{"compound": "oxygen at the asymmetric Σ75 (3 -4 0)/(2 -11 10) grain boundary with 52.2° misorientation in body-centered cubic molybdenum", "system": "minimum-energy arrangement found, solute density 5.37 atoms nm⁻²", "method": "LAK + Landauer transport", "remark": "the same calculation in r2SCAN missed its lab check on pure metals' clean boundaries; a lower structure may exist", "ΔRA relative to the clean boundary [fΩ m²]": 0.294, "Sharvin-corrected specific resistance [fΩ m²]": 1.29, "mean probability of electron backscattering into the (3 -4 0) grain for incidence from that grain [%]": 59.8, "mean probability of electron backscattering into the (2 -11 10) grain for incidence from that grain [%]": 59.2, "ballistic Landauer conductance per unit area [×10¹⁵ S/m²]": 0.4603}
{"compound": "dissociative electron attachment to gas-phase InF(OH)2 yielding In(OH)2⁻ + F", "method": "CCSD(T)//ωB97X-D3(BJ)", "remark": "not checked against measurements", "0 K thermochemical threshold energy [eV]": 2.19}
{"compound": "clean C54-TiSi2(001)", "system": "tricarbonyl(trimethylenemethane)ruthenium adsorbed on a full inhibitor layer of aniline (bound by aniline → C6H6N* + H*; 4.5 per nm²), surface cell area 1.57 nm², p = 10 Pa", "method": "transition-state theory on optB88-vdW//r²SCAN+rVV10", "remark": "not checked against measurements; the slab has a lower form; with estimated vibrations", "log10(θ) at adsorption-desorption equilibrium for the intact molecule, 250 °C, reactions ignored": -9.4}
{"compound": "non-crystalline SiO2 with 4.1 surface OH groups per square nanometer", "system": "reaction O-H* + HfCl4 → O-HfCl3* + HCl at a full inhibitor layer of bis(dimethylamino)dimethylsilane (bound by SiMe2(NMe2)2 + H* → SiC4H12N* + C2H7N; 2.1 per nm²), 1.45 nm² periodic slab model", "method": "HSE06-D3(BJ)//r²SCAN+rVV10", "remark": "not checked against measurements; one patch of a glass that a learned potential made; the slab has a lower form", "energy change of reaction from isolated reactants to adsorbed products [eV]": -0.76, "net reaction energy with reactants and products at infinite separation [eV]": -0.37}
{"compound": "a-In2O3", "system": "O atom (bonded to 4 In at 2.08 to 2.25 Å), defect-free, melt-quenched sample 4", "method": "r²SCAN with semicore states", "remark": "such values missed their lab check; a learned potential made the glass", "nuclear quadrupole coupling constant C_Q of ¹⁷O [MHz]": -2.32}
{"compound": "layered hexagonal AlN alloyed with Ca and Ti (12.5% and 12.5% of the cation sublattice, respectively), flat layers imposed", "system": "0 GPa, Al36Ca6Ti6N48 quasirandom supercell, single configuration", "method": "LDA", "remark": "not checked against measurements", "total energy relative to the wurtzite structure [meV per formula unit]": 117.2}
{"compound": "Al interstitial in a-Zn2SiO4", "system": "mean of per-cell minimum-energy sites", "method": "r2SCAN", "remark": "not checked against measurements; a learned potential made the glass; charge or spin leaves the guest in some cells; a charge between them is left out, as it didn't stay on the guest", "ε(1+/3+) − E_v [eV]": 2.13}
{"compound": "conversion of adsorbed SiH4 and adsorbed iodine into adsorbed SiH3 and adsorbed HI on Cu(111)", "method": "optB88-vdW//rev-vdW-DF2", "remark": "not checked against measurements", "reaction energy for separately adsorbed reactants and products [eV]": 1.09}
{"compound": "gas-phase reaction YMe3 + NH3 → YMe2(NH2) + CH4", "method": "CCSD(T)//PBE0-D3(BJ)", "remark": "not checked against measurements; the reactants first form a complex; the barrier from the reactants' complex may be much higher", "single-step enthalpy barrier at 298 K from separated reactants [kJ/mol]": -64.4}
{"compound": "bare Co(0001)", "system": "ordered monolayer of the alkyne C10H18 (R-C≡CH → RCC* + ½ H2, R = octyl), 4.76 molecules per nm², 1 per cell", "method": "optB88-vdW on rev-vdW-DF2 geometries", "remark": "this kind of calculation missed its lab check; such changes were mostly too negative; noisy by about 0.05 eV", "change in work function after coating (Δφ) [eV]": -1.31}
{"compound": "SnO2 (P42/mnm) with F on 1.56% of the O sites (8.6×10²⁰ cm⁻³)", "system": "periodic array of neutral dopants, at the undoped r2SCAN lattice, no spin-orbit coupling", "method": "r2SCAN", "remark": "not checked against measurements", "Fermi level position above the CBM [eV]": 1.105}
{"compound": "reaction TaBr5(g) + Si2Cl6(g) + 11/2 H2(g) → TaSi2(s) + 5 HBr(g) + 6 HCl(g)", "method": "rev-vdW-DF2", "remark": "this method missed its lab check, putting depositions too far uphill", "ZPE-uncorrected reaction energy (electronic energies only) [eV]": 6.88, "ΔG at 200 °C with each gas at 1 bar [eV]": 4.27, "ΔG at 300 °C with each gas at 1 bar [eV]": 3.75, "ΔG at 400 °C with each gas at 1 bar [eV]": 3.24}
{"compound": "gaseous InH(NH3)", "system": "name: amminehydridoindium", "method": "r²SCAN-D4//ωB97X-D3(BJ)", "remark": "not checked against measurements", "vertical ionization potential [eV]": 7.00, "adiabatic ionization energy (AIE) [eV]": 6.79, "adiabatic electron affinity (anion is a weakly bound complex of fragments) [eV]": 0.23, "vertical detachment energy (VDE) of the anion as a loosely bound fragment complex [eV]": 0.55}
{"compound": "Ge–Si bond cleavage in GeH(SiH3)(OH)-SiH3 (a cluster model of SiGe) by OH⁻ in aqueous solution", "system": "extra explicit waters: 3, etchant: 1 M, mechanism: associative", "method": "DLPNO-CCSD(T)/CBS//B3LYP-D4 plus ωB97M-V/SMD solvation", "remark": "this method missed its lab check", "free energy of the pre-reaction complex with respect to the isolated reactants at 25 °C [kJ/mol]": 8.8, "ΔG at 25 °C from the separated reactants to the first transition state (Ge–O bond formation with hydrogen transfer) [kJ/mol]": 44.9, "free-energy difference at 25 °C (first intermediate, an adduct, minus separated reactants) [kJ/mol]": 41.7, "Gibbs free energy change ΔG on going from the separated reactants to the second TS (Ge–Si scission) at 25 °C [kJ/mol]": 87.3, "Gibbs free energy change at 25 °C from the separated reactants to the second intermediate, with the bond broken and a new group bonded to the central atom [kJ/mol]": 82.7, "Gibbs free energy change at 25 °C from the isolated reactants to the third transition state (transfer of hydrogen) [kJ/mol]": 90.3}
{"compound": "OH-terminated wz-CoO(0001), 5.7 bridge-bonded OH per nm², a model for cobalt's native oxide", "system": "reaction H2 → H* + H*, 1.40 nm² periodic slab model", "method": "r²SCAN+rVV10", "remark": "not checked against measurements", "energy change of reaction from isolated reactants to adsorbed products [eV]": -0.16}
{"compound": "Al_4 on Si(111):CH3, one CH3 per outermost Si atom", "system": "most stable cluster geometry obtained, surface reaction not included", "method": "r²SCAN+rVV10", "remark": "this method missed its lab check", "per-atom dissociation energy of the supported cluster into isolated adatoms [eV]": 1.49, "E_(N−1) + E_1 − E_N (adsorbed clusters and isolated adatom) [eV]": 2.19, "energy per atom above the bulk-metal reference [eV]": 2.02, "average binding energy per atom of the supported cluster, free-atom reference (positive = bound) [eV]": 1.72, "energy required to break up into separate 2- and 2-atom clusters on the surface [eV]": 2.82}
{"compound": "bare α-Al2O3(0001)", "system": "Si atom (in H5Si2; bonded to 3 H and Si) of reacted Si2H6 (split into H5Si2 (on O) and H (on Al)), coverage 0.73 per nm²", "method": "PBEsol ΔSCF on r²SCAN+rVV10 geometries", "remark": "its lab check passed, but had no case like this; other products may be lower", "Si 2p3/2 binding energy (referenced to the vacuum level of the adsorbate-free surface, calibrated to one measured line) [eV]": 106.20}
{"compound": "layered hexagonal GaN alloyed with Mg and Nb (8.33% and 4.17% of the cation sublattice, respectively), flat layers imposed", "system": "0 GPa, Ga42Mg4Nb2N48 quasirandom supercell, single configuration", "method": "PBEsol", "remark": "not checked against measurements", "a-axis lattice parameter [Å]": 3.340, "lattice parameter c [Å]": 4.679}
{"compound": "amorphous Si3N4 with 4.3 NH2 and 4.3 NH per nm²", "system": "reaction N-H* + Hf(MeCp)2Me(OMe) → N-Hf(MeCp)2Me* + MeOH (Hf(MeCp)2Me(OMe) = methoxo(methyl)bis(methylcyclopentadienyl)hafnium) at a full inhibitor layer of acetylacetone (enol) (bound by Hacac + NH2* → C5H7O2* + NH3; 3.4 per nm²), 1.16 nm² cell", "method": "HSE06-D3(BJ)//r²SCAN+rVV10", "remark": "not checked against measurements; from a constrained structure, not a true saddle; its edge-sharing tetrahedra may be unusually reactive; one patch of a glass that a learned potential made; the slab has a lower form", "apparent barrier (transition state vs. separated reactants) [eV]": 7.91, "activation energy E_a referenced to the adsorbed state [eV]": 8.74, "transition-state energy difference between the inhibited and uninhibited surfaces (inhibited − uninhibited, each at its best site) [eV]": 8.16}
{"compound": "gas-phase reaction Zr(NiPr2)4 → Zr(NiPr2)3 + NiPr2", "method": "a collision-limit estimate on r²SCAN-D4//PBE0-D3(BJ)", "remark": "not checked against measurements; the functionals disagree widely", "upper limit of log10 k∞ (k∞ in s⁻¹) at 200 °C": -10.6, "upper limit of log10 k∞ (k∞ in s⁻¹) at 300 °C": -5.0, "upper limit of log10 k∞ (k∞ in s⁻¹) at 400 °C": -1.0}
{"compound": "sphalerite-type AlN with Ca and Zr occupying 25% and 25% of the cation sublattice, respectively", "system": "0 GPa, Al24Ca12Zr12N48 quasirandom supercell, single configuration", "method": "r²SCAN+rVV10", "effective number of nearest neighbors of N": 3.3, "mean N bond length [Å]": 1.987}
{"compound": "tetragonal (P42/nmc) ZrO2 with La on 12.5% of the cation sites and compensating vacancies on 3.12% of the O sites", "system": "stress-free, one quasi-random Zr28La4O62 cell", "method": "r²SCAN+rVV10", "average Bader charge of La [e]": 2.14, "average Bader charge of Zr [e]": 2.69, "average Bader charge of O [e]": -1.35}
{"compound": "boron at the coincidence-lattice interface of iridium (111) with the aluminum-terminated (0001) face of α-phase Al2O3", "system": "Γ = 1/0.77 atoms/nm², 3:1 interface supercell, twisted by 30°, Al2O3 lattice strained -1.1% and -1.1%", "method": "RPBE", "remark": "not checked against measurements; an idealized interface, with no sites tried inside the Al2O3; the cell's two interfaces act on each other across the thin layer", "lowest segregation energy, referenced to an interstitial site in bulk Ir (negative values favour segregation) [eV]": -1.43}
{"compound": "O vacancy near the interface of HfO2/SiO2 on Si(001)", "system": "0.1 Å into the amorphous HfO2 from interface 2, the first interface of SiO2 with HfO2, at a site bonded to 2 Hf + 1 Si", "method": "HISS", "remark": "one site in one model; a nearby site is lower; a lower state of another sort isn't counted; the defect moves or rebonds away from this site; not converged with the cell's size; the same calculation in HSE06 missed its lab check", "effective U for charge state 0 [eV]": 1.59}